Calculated properties

Calculations on near-interfacial V_O defect with one S atom added, a-HfO₂ on a-In₃GaZn₂O₈ (0.1 angstroms inside the HfO₂ (amorphous) from interface 1) with HSE06 (remark: one site in one model; a metastable level; includes a wider rearrangement of the stack; this method missed its lab check) yield a +3/+2 trap level above the valence band edge of amorphous In₃GaZn₂O₈ of 1.23 eV.
Calculations on an O vacancy near the interface of amorphous Al2O3 on amorphous In3GaZn2O8 (1.3 Å into the amorphous Al2O3 from interface 1) with HSE06 (remark: one site in one model; one charge is only metastable; a nearby site is lower; a lower state of another sort isn't counted; a lower structure may be missing; this method missed its lab check) yield a +2/+1 trap level above the valence band edge of amorphous In₃GaZn₂O₈ of 3.48 eV and a +2/0 trap level above the valence band edge of amorphous In₃GaZn₂O₈ of 3.09 eV.